Simulation summary

| crystal | system | theory | length of the new Si-N bond in the product [Å] |
|---|---|---|---|
| α-cristobalite SiO2(101) with a single-silanol density of 4.9 nm⁻² | reaction O-Si(SiCl3)Cl2* + NH3 → O-SiCl2(NH2)* + SiHCl3 (co-reactant's ligand exchange; following O-H* + Si2Cl6 → O-Si(SiCl3)Cl2* + HCl; the grafted Si is bonded to one O of the surface; SiCl3 = trichlorosilyl), cell area 1.63 nm² | r2SCAN+rVV10 | 1.68 |